DFT results

rev-vdW-DF2 predicts that the band of the wag of NH2 bonded to Si (mixed with the Si-N stretch of NH2 bonded to Si; the lower in wavenumber of 2 such; one mode per cell) at the reacting site after the step N-H* + MoO2Cl2 → N-MoO2Cl* + HCl on Si(100)-(2×1):H,NH2 (one of each per dimer, NH2 at the same end of every dimer in a row) (1.2 nm² cell) (remark: the product may have lower forms) has an ω_harm of 463 cm⁻¹.

rev-vdW-DF2 predicts that the band of the bend of OH bonded to Hf and Si (the lower in wavenumber of 2 such; one mode per cell) at the reacting site before the step Hf-O-H* + SiCl4 → Hf-O-SiCl3* + HCl (earlier: HfCl4 binds at O-H and loses Cl as HCl, then H2O replaces the grafted group's Cl with OH, releasing HCl (three times)) on α-cristobalite SiO2(101) with 4.9 single silanols per nm² (1.6 nm² cell) (remark: such values missed their lab check in r2SCAN+rVV10; less sure, as it couples to atoms that were held) has an ω_harm of 499 cm⁻¹.